First-principles data

We ran DD-PBE0 on HSE06 geometries on Cl on C's site next to a vacancy of Si in 4H-SiC (P63mc) (4H polytype, charge +2, spin 3/2, on the hexagonal site of Si and the quasi-cubic site of C, about Cs symmetry, nucleus: Si with 4 C at 1.85 to 1.89 Å, 1.85 Å from the atom with the most spin, mean of 2 alike) (remark: a state with opposed spins is lower; the ground state is unsure) and found that its net spin on the atom (in its Voronoi cell) is 0.011 electrons.

We ran r²SCAN on HSE06 geometries on the aluminum–vacancy pair in Si (charge -1, spin 1, about D3d symmetry, nucleus: Si with 3 Si at 2.35 to 2.41 Å and 1 Al at 2.76 Å, with the most spin, mean of 6 alike) (remark: the ground state is unsure) and found that its net spin on the atom (in its Voronoi cell) is 0.175 electrons.

When an iron-on-hafnium substitution in ZrHfO4 (Pc) (polar orthorhombic phase, Hf and Zr in alternate (001) planes, charge -1, spin 5/2, about C1 symmetry, nucleus: Zr with 7 O at 2.02 to 2.29 Å, 3.59 Å from the atom with the most spin) is calculated with PBEsol on HSE06 geometries, the net spin on the atom (in its Voronoi cell) is 0.013 electrons.

When a vacancy on the nitrogen sublattice adjacent to a titanium-on-silicon substitution in beta-Si3N4 (charge 0, spin 1/2, on the N site with 3 Si at a mean 1.73 Å, about Cs symmetry, nucleus: Si with 3 N at 1.73 to 1.77 Å, 2.66 Å from the atom with the most spin) is calculated with HSE06, the net spin on the atom (in its Voronoi cell) is 0.090 electrons, the net s spin on the atom (in its PAW sphere) is 0.013 electrons, the net p spin on the atom (in its PAW sphere) is 0.029 electrons and the net d spin on the atom (in its PAW sphere) is 0.004 electrons.

We ran HSE06 on an oxygen–hafnium divacancy in baddeleyite-type HfO2 (charge -3, spin 1/2, on the O site with 3 Hf at a mean 2.08 Å, about C1 symmetry, nucleus: Hf with 7 O at 2.05 to 2.25 Å, 3.37 Å from the atom with the most spin) and found that its net spin on the atom (in its Voronoi cell) is 0.009 electrons, its net s spin on the atom (in its PAW sphere) is 0.001 electrons and its net d spin on the atom (in its PAW sphere) is 0.008 electrons.

We ran r²SCAN on HSE06 geometries on a vacancy on the tin sublattice in rutile SnO2 (P42/mnm) (charge -3, spin 1/2, about C1 symmetry, nucleus: Sn with 6 O at 1.94 to 2.10 Å, 4.74 Å from the atom with the most spin) and found that its net spin on the atom (in its Voronoi cell) is 0.000 electrons.

We ran DD-PBE0 on HSE06 geometries on a vacancy of Ge in diamond-cubic Ge (Fd-3m) (at the measured lattice, charge -3, spin 1/2, about C1 symmetry, nucleus: Ge with 4 Ge at 2.46 to 2.52 Å, 5.63 Å from the atom with the most spin) (remark: probably depends on the cell's size; sensitive to the k-mesh) and found that its net spin on the atom (in its Voronoi cell) is 0.015 electrons.

When a vacancy on the germanium sublattice adjacent to a fluorine-on-oxygen substitution in tetragonal GeO2 (charge -2, spin 1/2, about Cs symmetry, nucleus: O with 2 Ge at 1.77 to 1.78 Å, 2.79 Å from the atom with the most spin, mean of 2 alike) is calculated with r²SCAN on HSE06 geometries, the net spin on the atom (in its Voronoi cell) is 0.037 electrons.

When a vacancy on the oxygen sublattice in m-ZrO2 (charge +1, spin 1/2, on the O site with 3 Zr at a mean 2.09 Å, about C1 symmetry, nucleus: Zr with 6 O at 2.05 to 2.17 Å, 4.15 Å from the atom with the most spin) is calculated with r²SCAN on HSE06 geometries, the net spin on the atom (in its Voronoi cell) is 0.177 electrons.

We ran PBEsol on HSE06 geometries on C on Si's site next to Sn on Si's site in α-quartz SiO2 (P3221) (charge +1, spin 1/2, about C1 symmetry, nucleus: Si with 4 O at 1.61 to 1.62 Å, 4.16 Å from the atom with the most spin) and found that its net spin on the atom (in its Voronoi cell) is 0.001 electrons.

We ran PBEsol on HSE06 geometries on a vacancy on the indium sublattice adjacent to a silicon-on-gallium substitution in ZnGaInO4 (P2/m) (Ga and Zn ordered in rows, charge -1, spin 1/2, on the In site with 6 O at a mean 2.19 Å, about C1 symmetry, nucleus: In with 6 O at 2.13 to 2.23 Å, 5.1 Å from the atom with the most spin) and found that its net spin on the atom (in its Voronoi cell) is 0.000 electrons.

When a vacancy on the gallium sublattice adjacent to an oxygen-on-arsenic substitution in GaAs (charge 0, spin 1, about Cs symmetry, nucleus: Ga with 4 As at 2.44 to 2.47 Å, 2.44 Å from the atom with the most spin, mean of 2 alike) is calculated with PBEsol on HSE06 geometries, the net spin on the atom (in its Voronoi cell) is 0.013 electrons.

We ran DD-PBE0 on HSE06 geometries on a vacancy on the gallium sublattice in GaP (charge -1, spin 1, about C3v symmetry, nucleus: P with 4 Ga at 2.36 to 2.39 Å, 3.91 Å from the atom with the most spin, mean of 6 alike) and found that its net spin on the atom (in its Voronoi cell) is 0.041 electrons.

When a phosphorus–indium divacancy in InP (charge -1, spin 1/2, about C3v symmetry, nucleus: P with 4 In at 2.53 to 2.61 Å, 2.53 Å from the atom with the most spin, mean of 6 alike) is calculated with r²SCAN on HSE06 geometries (remark: this charge is never the stable one), the net spin on the atom (in its Voronoi cell) is 0.020 electrons.

We ran DD-PBE0 on HSE06 geometries on a copper-on-silicon substitution in Si2N2O (Cmc21) (charge -1, spin 1, about C1 symmetry, nucleus: Si with 1 O at 1.64 Å and 3 N at 1.69 to 1.74 Å, 3.08 Å from the atom with the most spin) and found that its net spin on the atom (in its Voronoi cell) is 0.009 electrons.

We ran r²SCAN on HSE06 geometries on hydrogen in an interstitial position in zinc blende SiGe (an ordered alloy, charge 0, spin 1/2, about C3v symmetry, nucleus: Si with 4 Ge at 2.40 to 2.41 Å, 6.11 Å from the atom with the most spin, mean of 3 alike) (remark: this charge is never the stable one; probably depends on the cell's size; sensitive to the k-mesh) and found that its net spin on the atom (in its Voronoi cell) is 0.009 electrons.